O diffusion along the Σ11 (113)[1-10] symmetric tilt grain boundary in fcc Ir
functional: DFT (PBEsol)
remark: the same calculation in r2SCAN missed its lab check
segregation energy from its most stable site in bulk Ir (negative if bound): -0.71 eV

H diffusion along the coincidence interface of Ir(111) with TiN(001), matched at 16:11 surface cells, rotated by 4.3°, TiN strained by 3.6% and 0.3%
functional: RPBE
remark: the same calculation in r2SCAN missed its lab check; an idealized interface
segregation energy from its most stable site in bulk Ir (negative if bound): -0.76 eV